Simulation summary

According to r2SCAN+rVV10, Ag₃ClSe₃Te (R3m) has an energy above hull of 32 meV/atom, a cohesive energy of 2.88 eV/atom, a density of 5.48 g/cm³ and a formation energy with spin-orbit coupling of -0.197 eV/atom.
According to r²SCAN, GdAu (Cmcm) has a reflectance (450 nm) of 51 %, a reflectance (550 nm) of 57 %, a reflectance (633 nm) of 61 % and a reflectance (650 nm) of 62 %.
According to r2SCAN+U, CsO₆PuU (Imma) has an electrons per atom (filled shells, Pu 6d) of 1.5, a band centre from the valence band top (filled shells, Pu 6d) of -3.38 eV, an electrons per atom (filled shells, Pu 5f) of 4.6, a band centre from the valence band top (filled shells, Pu 5f) of -1.82 eV, an electrons per atom (filled shells, O 2p) of 4.6 and a band centre from the valence band top (filled shells, O 2p) of -2.43 eV.
At the r²SCAN level, Mn5Al (Cmmm) shows an energy of formation of -0.11 eV/atom.
At the r²SCAN level, CaCo2Ga (Pmma) shows a field gradient Vzz (Ca) of 1.11 ×10²¹ V/m², a field gradient's asymmetry (Ca) of 0.97, a quadrupole coupling size (Ca) of 1.10 MHz, a highest NQR line (Ca) of 0.211 MHz, a field gradient Vzz (Ga) of 5.79 ×10²¹ V/m² and a field gradient's asymmetry (Ga) of 0.32.
At the r2SCAN+U shifted to the HSE06 gap level, CoCr₃Li₃O₈ (R-3m) shows a computed onset above band gap of 0.04 eV, an onset of direct absorption at 10 per μm of 2.73 eV, a direct absorption at 589 nm of 0.00 per μm and an efficiency of an ideal solar cell 0.5 μm thick by direct absorption of 15.1 %.
According to r²SCAN, Ca₂Ge₃Ir₄Sn (P-4m2) has a width of hyperbolic range of 0.00 eV and a mean interband ε2 from 800 to 2500 nm of 37.
At the r2SCAN+rVV10 level, C₁₃H₁₃NO₂ (P2₁) shows a gap slope with pressure of -80.2 meV/GPa, a computed gap slope with log volume of 0.97 eV, a computed least direct gap slope with log volume of 0.90 eV and a hydrostatic bulk modulus of 12.0 GPa.